Computed values

compound  measured  functional  remark  barrier height ΦBn [eV]  barrier height ΦBp [eV]
Cu (111)/AlGaN2 (010) [wurtzite (10-10)], lattice match 4  -  r²SCAN+rVV10 with HSE06 band edges  this method failed a lab check: a barrier's change between two metals on one substrate  2.16  2.23
P6/mmm YCu5(0001) on F-43m GaSb(111)A  -  r²SCAN+rVV10 with HSE06 band edges  this method failed a lab check: a barrier's change between two metals on one substrate  0.300  0.315
Ni2Ge (001)/hexagonal GaN (11-20)  -  r²SCAN+rVV10 with HSE06 band edges  this method failed a lab check: a barrier's change between two metals on one substrate  1.10  2.10
monolayer PdSe2 contacted by NbSe2  -  r²SCAN+rVV10 with HSE06 band edges  this method failed a lab check: a barrier's change between two contacts, against spectra  1.68  0.566
monolayer MoSSe (Se side down) contacted by TiS2  -  r²SCAN+rVV10 with HSE06 band edges  this method failed a lab check: a barrier's change between two contacts, against spectra  1.77  0.180
GaP (110)–Eu interface  -  r²SCAN with HSE06 band edges  this method failed a lab check: a barrier's change between two contacts on one III–V crystal; this method failed a lab check: a barrier's change between two nitrides or other such compounds on Si or Ge  1.20  1.03
monolayer SnSe2 on Nb2CS2  -  r²SCAN+rVV10 with HSE06 band edges  this method failed a lab check: a barrier's change between two contacts, against spectra  0.631  0.804
CdS (10-10)–CoSi2 interface  -  r²SCAN with HSE06 band edges  this method failed a lab check: a barrier's change between two contacts on one III–V crystal; this method failed a lab check: a barrier's change between two nitrides or other such compounds on Si or Ge  0.254  1.91
Fm-3m Au(110) on Cc BiScO3(010)  -  r²SCAN+rVV10 with HSE06 band edges  this method failed a lab check: a barrier's change between two metals on one substrate  1.25  2.34
ZrTe3 (10-1)/hexagonal MoTe2 (0001)  -  r²SCAN+rVV10 with HSE06 band edges  this method failed a lab check: a barrier's change between two metals on one substrate  0.534  0.675
Cd2SeTe (110)–Sb interface  -  r²SCAN with HSE06 band edges  this method failed a lab check: a barrier's change between two contacts on one III–V crystal; this method failed a lab check: a barrier's change between two nitrides or other such compounds on Si or Ge  0.119  0.978
TaN (10-11) (P-62m)/MgSiN2 (010)  -  r²SCAN+rVV10 with HSE06 band edges  this method failed a lab check: a barrier's change between two metals on one substrate  2.84  2.75
Zr3Te (100)/CaF2 (110)  -  r²SCAN+rVV10 with HSE06 band edges  this method failed a lab check: a barrier's change between two metals on one substrate  2.10  7.39
TiTe2 (0001)/BaSe (100)  -  r²SCAN+rVV10 with HSE06 band edges  this method failed a lab check: a barrier's change between two metals on one substrate  2.18  0.489
Pt (110)/cubic ZnS (110)  Pt on ZnS: Schottky barrier for electrons = 1.84 eV (300 K)  r²SCAN+rVV10 with HSE06 band edges  this method failed a lab check: a barrier's change between two metals on one substrate  1.30  2.11
Ru (0001)/BeTe (110)  -  r²SCAN+rVV10 with HSE06 band edges  this method failed a lab check: a barrier's change between two metals on one substrate  1.13  1.26
Im-3m Li(100) on P-3m1 Mg3Sb2(10-11)  -  r²SCAN+rVV10 with HSE06 band edges  this method failed a lab check: a barrier's change between two metals on one substrate  -0.0909  0.608
cubic La (100)/BeO (10-10)  -  r²SCAN+rVV10 with HSE06 band edges  this method failed a lab check: a barrier's change between two metals on one substrate  3.96  5.63
CdSe (0001)–WC interface  -  r²SCAN with HSE06 band edges  this method failed a lab check: a barrier's change between two contacts on one III–V crystal; this method failed a lab check: a barrier's change between two nitrides or other such compounds on Si or Ge  -1.00  2.42
Fm-3m YH2(111) on Fd-3m Ge(111)  -  r²SCAN+rVV10 with HSE06 band edges  this method failed a lab check: a barrier's change between two metals on one substrate  0.735  -0.0642
Ti2C (100)/MgO (100), lattice match 2  -  r²SCAN+rVV10 with HSE06 band edges  this method failed a lab check: a barrier's change between two metals on one substrate  2.67  4.03
K on In2AsP(110)  -  r²SCAN with HSE06 band edges  this method failed a lab check: a barrier's change between two contacts on one III–V crystal; this method failed a lab check: a barrier's change between two nitrides or other such compounds on Si or Ge  -0.152  0.903
P-3m1 Ta2C(01-11) on Fm-3m MgO(100)  -  r²SCAN+rVV10 with HSE06 band edges  this method failed a lab check: a barrier's change between two metals on one substrate  3.02  3.67
YGe (001)/MgCl2 (0001)  -  r²SCAN+rVV10 with HSE06 band edges  this method failed a lab check: a barrier's change between two metals on one substrate  0.669  6.33